[DFT-r2SCAN] Sc4Zr4C7 (space group I4/mmm): shear modulus = 125 GPa, tensile modulus = 303 GPa